Simulation summary

[HSE] monoclinic HfO2 (P21/c, #14), Ag_i defect, net spin 1 μB at charge +2 and 0 μB at charge +1 (remark: the host also self-traps holes; such energies were too low in their lab check): Eem for hole capture at q = +1 (vertical, if radiative) = 0.11 eV, vertical excitation energy from the VBM to the defect level, initial charge state +2 = 3.00 eV